Calculated properties

Sc4Au5Zn (space group P4/mmm) was studied in r²SCAN, where its orbital-resolved DOS at E_F for Sc 3d (eV⁻¹ per Sc atom) equals 0.71, its orbital-resolved DOS at E_F for Au 5d (eV⁻¹ per Au atom) equals 0.076 and its orbital-resolved DOS at E_F for Zn 3d (eV⁻¹ per Zn atom) equals 0.005.
Within r²SCAN, Ir2PtZn4 (space group Cmmm) is found to have an orbital-resolved DOS at E_F for Ir 5d (eV⁻¹ per Ir atom) of 0.63, an orbital-resolved DOS at E_F for Pt 5d (eV⁻¹ per Pt atom) of 0.33 and an orbital-resolved DOS at E_F for Zn 3d (eV⁻¹ per Zn atom) of 0.020.